Calculated properties

Crystal & System & Theory & Remark & Result \\
\hline
Mo((CH$_{3}$)$_{3}$CN)2(N(CH$_{3}$)$_{2}$)2/purge/SiH(CH$_{3}$)$_{3}$/purge sequence for thermal ALD of Mo on Mo(110) & doses: 10 Pa for 2 s then 100 Pa for 10 s, with 5 s purges & a mean-field microkinetic model on rev-vdW-DF2 (worse than guessing on published processes) & this model missed its lab check; the model has no sink for the precursor's carbon, so any that stays limits growth; saturation is unsure, as dense layers rebuild the surface; no growth of Mo, with solid C favoured; that may be false, as this functional puts deposition too far uphill; not yet steady & net Mo growth per cycle (100 °C) 0.00 atoms/nm²; net Mo growth per cycle (200 °C) 0.00 atoms/nm² \\
thermal AB-cycle ALD of MoSi$_{2}$ (A = MoCl$_{4}$, B = SiH$_{3}$CH$_{3}$) on Si-terminated tetragonal MoSi$_{2}$(112) & doses: 10 Pa for 2 s then 100 Pa for 10 s, with 5 s purges & a mean-field microkinetic model on rev-vdW-DF2 (worse than guessing on published processes) & this model missed its lab check; some by-products' volatility is assumed; saturation is unsure, as dense layers rebuild the surface; self-limited growth, off the film's composition, with solid C favoured; the amount may depend on the film's assumed reach & net Mo growth per cycle (300 °C) 2.3 atoms/nm²; net Si growth per cycle (300 °C) 1.4 atoms/nm² \\
MoO$_{2}$Br$_{2}$/SiH$_{3}$Cl thermal ALD of Mo$_{3}$Si (MoO$_{2}$Br$_{2}$ dosed first) on Si-terminated Mo$_{3}$Si(110) & doses: 10 Pa for 2 s then 100 Pa for 10 s, with 5 s purges & a mean-field microkinetic model on optB88-vdW//rev-vdW-DF2 (worse than guessing on published processes) & this model missed its lab check; some by-products' volatility is assumed; saturation is unsure, as dense layers rebuild the surface; no growth of Mo3Si, with solid SiO2 favoured; that may be false, as this functional puts deposition too far uphill; not yet steady & net Mo growth per cycle (100 °C) 0.014 atoms/nm²; net Si growth per cycle (100 °C) 0.028 atoms/nm² \\